r2SCAN+rVV10 predicts that ordered Mg₀.₅Cd₁.₅Sb₄SiBr₈ (P3m1) has a bulk modulus B of 15 GPa. DFT (r2SCAN) predicts that Ti₃V₂Ru₂ (R-3m) has a bulk modulus B of 190 GPa.